Calculated properties

tetragonal SbTe$_{7}$Y$_{4}$ in P$\bar{4}$m2 by r2SCAN+rVV10 -> mean energy of the filled tellurium 5s states measured from the Fermi level -11.69 eV, Te 5p PDOS per atom integrated over occupied states 4.4, mean energy of the filled tellurium 5p states measured from the Fermi level -3.34 eV
LiNdBe2H8 in P-3 by r2SCAN shifted to the HSE06 gap -> refractive index at 589 nm (E ⊥ c) 2.06, refractive index at 589 nm for light polarized along c 2.02
hexagonal Mn$_{12}$P$_{7}$Sc$_{2}$ in P$\bar{6}$ by DFT (r2SCAN) -> g(E$_{F}$) 0.46 per eV per atom
triclinic C$_{14}$H$_{10}$O$_{2}$ in P$\bar{1}$ by r2SCAN+rVV10 -> NN C–H separation 1.08 Å, NN C–O separation 1.23 Å, nearest-neighbour spacing d(C–C) 1.38 Å
tetragonal CaSe$_{2}$Y in P4/mmm by DFT (r2SCAN) (remark: metallic, and in good metals electrons carry most of the heat) -> electronic contribution to the thermal conductivity at 300 K (Wiedemann–Franz law) 31 W/m-K, B/G ratio 1.58, speed of longitudinal sound waves 5.10 km/s, transverse sound velocity 2.99 km/s, average sound velocity 3.32 km/s, Debye temperature (Θ$_{D}$) 339 K, minimum lattice thermal conductivity 0.73 W/m-K
monoclinic Bi$_{2}$Cs$_{2}$PaTe$_{6}$ in C2/m by r2SCAN+rVV10 -> NN Pa–Te separation 3.11 Å, NN Bi–Te separation 3.14 Å, NN Cs–Te separation 3.80 Å
tetragonal Mn$_{5}$ScTa$_{4}$ in P4/mmm by DFT (r2SCAN) -> logarithmic volume derivative of the magnetic moment 1.28, bulk modulus 152 GPa
rhombohedral Ce$_{3}$Cs$_{4}$LaSe$_{8}$ in R$\bar{3}$m by r2SCAN+rVV10 -> fully spin-polarised energy range at the top of the valence band 0.02 eV, conduction band edge splitting ΔE$_{c}$ between spin channels 0.03 eV
monoclinic AgBa$_{8}$Pt$_{2}$Rh in P2/m by DFT (r2SCAN) -> Ba 5d contribution to N(E$_{F}$) in states per eV per Ba atom 0.33, Rh 4d contribution to N(E$_{F}$) in states per eV per Rh atom 0.081, Pt 5d contribution to N(E$_{F}$) in states per eV per Pt atom 0.035, Ag 4d contribution to N(E$_{F}$) in states per eV per Ag atom 0.007
hexagonal Cl$_{9}$Cs$_{3}$Ti$_{2}$ in P6$_{3}$/mmc by hybrid DFT (HSE06) -> computed band gap E$_{g}$ 2.71 eV
cubic Mg$_{3}$O$_{6}$W in Pa$\bar{3}$ by DFT (r2SCAN) -> avg. Bader vol. (Mg) 5.0 Å^3, avg. Bader vol. (W) 8.7 Å^3, avg. Bader vol. (O) 15.4 Å^3
tetragonal FeNi$_{2}$Ti$_{3}$ in P4/mmm by r2SCAN + SOC -> spin magnetisation 0.11 T
monoclinic Ba$_{2}$Ni in C2/m by r2SCAN+rVV10 -> (ρλ)_max (worst transport axis) 81.2 ×10⁻¹⁶ Ω m²
cubic Ru$_{4}$Sb$_{12}$Th in Im$\bar{3}$ by DFT (r2SCAN) -> asymmetry parameter of the electric field gradient at Sb 0.32, magnitude of the Sb quadrupole coupling constant 261 MHz, highest zero-field quadrupole resonance frequency of the Sb nuclei 76.8 MHz
orthorhombic BCl$_{6}$Sc$_{4}$ in Pbam by DFT (r2SCAN) -> g(E$_{F}$) 0.37 per eV per atom
cubic F$_{6}$RhSb in Fm$\bar{3}$m by DFT (r2SCAN) -> B/G ratio 2.82, speed of longitudinal sound waves 5.90 km/s, transverse sound velocity 2.89 km/s, average sound velocity 3.25 km/s, Debye temperature (Θ$_{D}$) 371 K, minimum lattice thermal conductivity 0.96 W/m-K
trigonal ordered Ta$_{1.5}$Nb$_{0.5}$GaC in P3m1 by DFT (r2SCAN) -> g(E$_{F}$) 0.38 per eV per atom
Mg2AuZn in P4/mmm by DFT (r2SCAN) -> magnitude of the Zn quadrupole coupling constant 0.432 MHz, highest zero-field quadrupole resonance frequency of the Zn nuclei 0.129 MHz
tetragonal Ag$_{5}$F$_{8}$Zn in I$\bar{4}$ by hybrid DFT (HSE06) -> computed band gap E$_{g}$ 1.69 eV
monoclinic B$_{2}$NiPt$_{3}$ in C2/m by DFT (r2SCAN) -> NN Ni–B separation 2.03 Å, NN Pt–B separation 2.19 Å
MgNiRh2N in P4/mmm, #123 by DFT (r2SCAN) -> atomic volume 12.3 Å³/atom
trigonal Al$_{2}$C$_{2}$Nb$_{3}$Ti in P3m1 by DFT (r2SCAN) -> interband part of Im ε(ω) at a photon energy of 3 eV 18, interband part of Im ε(ω) at a photon energy of 5 eV 15
NaLiTa2S4 in P-3m1 by r2SCAN shifted to the HSE06 gap -> computed absorption onset energy minus bandgap 0.98 eV, direct-transition absorption onset at α = 10 × 10⁴ cm⁻¹ 2.13 eV, photovoltaic efficiency limit of a 0.5 μm film from direct optical transitions 9.3 %
trigonal LiMo$_{3}$O$_{8}$Y in P3m1 by r2SCAN+U -> mean atoms-in-molecules (AIM) charge on Li 0.88 e, mean atoms-in-molecules (AIM) charge on Y 2.34 e, mean atoms-in-molecules (AIM) charge on Mo 2.31 e, mean atoms-in-molecules (AIM) charge on O -1.27 e